formula & symmetry & functional & formation energy per atom [eV/atom] \\
\hline
ScInSnAl & Pmmm & RPA@r²SCAN & -0.30 \\
MgAlIn₂ & I-4m2 & PBEsol & 0.02 \\
Hf₂ZrN & Immm & PET-OMat-S (machine-learned potential) & -0.92 \\
Ca₂Cu₃ & Immm & PET-OMat-S (machine-learned potential) & -0.14 \\
KRh₂P₂ & I4/mmm & r2SCAN & -0.85 \\
LiTaN₂ & R-3m & SevenNet-0 (machine-learned potential) & -1.05 \\
ZrSe & P63/mmc & r²SCAN-L & -1.35 \\
GaB₃As₃Sb & P3m1 & r2SCAN & 0.08 \\
Nb₃Rh₂Pt & P4/mmm & SevenNet-0 (machine-learned potential) & -0.45 \\
Y₂Au₂Al & Cmmm & r2SCAN & -0.81 \\
BaAgSn & P-6m2 & OFR2 & -0.52 \\
LaZnSi₃ & I-4m2 & PBEsol & -0.32 \\
V6RuCo & Pm-3 & PBEsol & -0.23 \\
Al₇P₄Sb₂As & P1 & r²SCAN+SOC & -0.56 \\
La3Y & Pm-3m & PBEsol & 0.01 \\
HfMn₂Cu₂Zn & Imm2 & MACE-MPA-0 (machine-learned potential) & -0.04 \\